At the rev-vdW-DF2 on r2SCAN+rVV10 geometries level, the reaction Ge-S + H2 → Ge-H + H-S of one molecule with one Ge-S bond in amorphous GeS2 (at one 2.26 Å bond picked as typical, with the attacked Ge bonded to 4 S, and the leaving S to 2 Ge at an angle of 82° to the bond) (remark: the same calculation in r2SCAN+rVV10 missed its lab check on reaction energies; a learned potential made the glass) shows a ΔE_rxn (vs. free molecule + empty glass, negative = favourable) of 0.39 eV.

At the r2SCAN+rVV10//rev-vdW-DF2 level, CH₂C(CH₂)N(a) → CH₂CN(a) + CH₂(a) at the Al-terminated NiAl(100) surface (remark: not checked against measurements) shows a reaction energy for separately adsorbed reactants and products of 0.67 eV.

At the rev-vdW-DF2 level, the reaction ScI* → Sc* + I* on Sc/Si-terminated ScSi(010) (axes c < a < b) (remark: this method puts whole depositions too far uphill) shows a reaction energy for separately adsorbed reactants and products of 0.36 eV.

According to RPBE//rev-vdW-DF2, the reaction Al(Me-amd)(C2H5)* → Al(Me-amd)* + C2H5* on Al/Cu-terminated η2-CuAl(001) (axes b < c < a) (Me-amd: N,N'-dimethylacetamidinate) (remark: this method puts whole depositions too far uphill) has a reaction energy for separately adsorbed reactants and products of 0.81 eV.

According to rev-vdW-DF2//r2SCAN+rVV10, the reaction O-H* + VCl4 → O-VCl3* + HCl (first ligand exchange) on hydroxylated monoclinic HfO2(-111), with 2.3 terminal OH and 2.3 bridging OH per nm² (1.31 nm² cell) (remark: not checked against measurements) has a best-site reaction energy including product desorption, from separated reactants to separated products (best of the sites found) of -1.66 eV.

According to rev-vdW-DF2, the reaction Pt(MeCp)* + O* → Pt* + cyclo[C(CH3)(O)CHCHCHCH]* on Pt(111) (remark: this method puts whole depositions too far uphill) has a reaction energy for separately adsorbed reactants and products of 0.33 eV.

At the r2SCAN+rVV10 level, the reaction Si2Cl6(g) → SiCl3* + SiCl3* (dissociative adsorption; the two halves go to opposite ends of two neighbouring dimers) at whichever two nearby dimer atoms give the lowest path (bare Ge and bare Ge) on clean germanium (001) surface with a 2×1 reconstruction (2.56 nm² cell) (remark: not checked against measurements) shows a reaction energy ΔE, separated reactants → product of -2.18 eV.

According to RPBE//rev-vdW-DF2, the reaction H2* → 2 H* on Rh(111) precovered with 2.5 Me-amd per nm² (1.57 nm² cell, Me-amd: N,N'-dimethylacetamidinate) (remark: not checked against measurements; it may split as it lands) has a reaction energy for separately adsorbed reactants and products of -0.65 eV.

At the r2SCAN+rVV10//rev-vdW-DF2 level, the reaction Zr(cyclo[CCHCHCHCH])(CH3)2(Cp)* → Zr(CH3)2(Cp)* + cyclo[CCHCHCHCH]* on Al-terminated D023-ZrAl3(110) (remark: this method puts whole depositions too far uphill) shows a reaction energy for separately adsorbed reactants and products of -0.12 eV.

According to rev-vdW-DF2, the reaction SiH2OC(CF3)(CHC(CF3)(O))* → hfac* + SiH2* on Ir(100) (hfac: hexafluoroacetylacetonate) (remark: not checked against measurements) has a reaction energy for separately adsorbed reactants and products of -0.18 eV.

At the r2SCAN+rVV10 level, the reaction WF6 → WF5* + F* (dissociative adsorption) on bare Cu2O(111) (1.24 nm² cell) (remark: not checked against measurements; other bonds change too) shows a product energy relative to the isolated reactants of -1.47 eV.

According to RPBE//rev-vdW-DF2, CH₃CCH₃* dissociating to CH₃CCH₂* + H* on Al/Cu-terminated θ-CuAl₂(101) (remark: not checked against measurements) has a reaction energy for separately adsorbed reactants and products of -0.06 eV.